Q: What does r²SCAN ΔSCF on r²SCAN+rVV10 geometries give for a Si atom (in SiH3; bonded to 3 H, and to O of the surface) of the adsorbed product of the step O-H* + SiH3(NiPr2) → O-SiH3* + HNiPr2 on GaAs (110) face with all top gallium sites singly occupied by OH and all top arsenic sites singly occupied by hydrogen (at a coverage of 0.74/nm²) (remark: not checked against measurements; the surface is metastable, as it has a lower form; the product may have lower forms)?
A: The chemical shift of the silicon 2p3/2 binding energy relative to silicon bound to 3 H and N in SiH3(NiPr2) vapour is -0.60 eV, the initial-state contribution to the Si 2p3/2 core-level shift relative to Si bonded to 3 H and N in gaseous SiH3(NiPr2) is 0.52 eV and the ΔE_FS for Si 2p3/2 relative to Si bonded to 3 H and N in gaseous SiH3(NiPr2) is -1.12 eV.

Task: estimate the r²SCAN with HSE06 band edges result for cadmium at the aluminum position in Y3Al5O12 garnet (lattice site of multiplicity 16 and Wyckoff letter a, bonded to 6 O, bond lengths averaging 1.92 Å) (remark: a further charge may be stable; this method missed its lab check).
Answer: highest stable charge state 0.00 e and lowest value of q among the stable charge states -1 e